Calculated properties

compound, system, method, remark, result
amorphous HfO2 with 6.7 OH/nm², "reaction C6H9* + H2O → BuCCH + OH* at a full inhibitor layer of 1-hexyne (bound by BuCCH + OH* → C6H9* + H2O; 5.0 per nm²), 1.19 nm² periodic slab model", ωB97M-V//r2SCAN+rVV10, r2SCAN+rVV10 missed its lab check on layers' densities and losses; one patch of a glass that a learned potential made; other bonds change too; the reference surface relaxed to a lower form, energy barrier with respect to the adsorbed state 1.02 eV; ETS relative to the separated reactants 0.10 eV; energy of the adsorbed products relative to the separated reactants -0.93 eV; ΔEr for non-interacting reactants going to non-interacting products -0.50 eV; energy of desorption of the volatile product 0.43 eV
Si(100)-(2×1) surface with one NH2 and one H per dimer and all NH2 groups aligned on one side of the row, "reaction Si-H* + MoCl5 → Si-Cl* + MoHCl4, 1.18 nm² periodic slab model", rev-vdW-DF2//r2SCAN+rVV10, r2SCAN+rVV10 missed its lab check on barriers; includes a rearrangement of the surface; the adsorbed molecule has a nearly broken bond, energy barrier with respect to the adsorbed state 1.22 eV
"TiN (100), bare", "reaction Y(MeCp)3 → C18H20Y* + H* (by C-H scission, on the surface's metal atoms; Y(MeCp)3 = tris(methylcyclopentadienyl)yttrium), 1.16 nm² periodic slab model", rev-vdW-DF2//r2SCAN+rVV10, r2SCAN+rVV10 missed its lab check on barriers, energy barrier with respect to the adsorbed state 1.17 eV; ETS relative to the separated reactants 0.25 eV
α-cristobalite SiO2(101) slab terminated with OCH3 at 4.9 groups/nm², "reaction OMe* + MoCl5 → Cl* + MoCl4(OMe), 1.63 nm² periodic slab model", optB88-vdW//r2SCAN+rVV10, "r2SCAN+rVV10 missed its lab check on barriers; an approximate top, which may be no true saddle", energy barrier with respect to the adsorbed state 1.24 eV; ETS relative to the separated reactants 0.35 eV
"hydroxylated m-ZrO2(-111), bridging OH coverage 4.5 nm⁻²", "reaction O-H* + MoO2(acac)2 → O-MoO2(acac)* + Hacac (MoO2(acac)2 = bis(acetylacetonato)dioxomolybdenum), 1.33 nm² periodic slab model", r2SCAN+rVV10, this method missed its lab check on barriers; includes a rearrangement of the surface, energy barrier with respect to the adsorbed state 1.00 eV
bare Ru(0001), "reaction C8H10N* + H2O → PhNMe2 + OH* at a full inhibitor layer of N,N-dimethylaniline (bound by PhNMe2 → C8H10N* + ½ H2; 1.9 per nm²), 1.57 nm² cell", RPBE//r2SCAN+rVV10, r2SCAN+rVV10 missed its lab check on layers' densities and losses; a higher saddle may lie on the way, energy barrier with respect to the adsorbed state 1.29 eV; ETS relative to the separated reactants 1.37 eV
amorphous Al2O3 with 7.2 OH/nm², "reaction Ru(acac)2(CO)2 → Ru(acac)2(CO)* + CO (Ru(acac)2(CO)2 = bis(acetylacetonato)dicarbonylruthenium), 2.22 nm² periodic slab model", r2SCAN+rVV10, this method missed its lab check on barriers; a higher saddle may lie on the way; an unconfirmed saddle; one patch of a glass that a learned potential made; the slab has a lower form, energy barrier with respect to the adsorbed state 2.09 eV; ETS relative to the separated reactants 0.61 eV
bare W(110), "reaction MoOF4 → MoOF4* (between the inhibitors) at a full inhibitor layer of butanethiol (bound by BuSH → C4H9S* + ½ H2; 6.1 per nm²), less one molecule per cell,, 1.48 nm² cell", rev-vdW-DF2//r2SCAN+rVV10, "not checked against measurements; the adsorbed precursor is ionized, so this holds only at about one per cell; the reference layer relaxed to a lower form; the top may be a constrained point on the way into the layer", energy barrier with respect to the adsorbed state 0.24 eV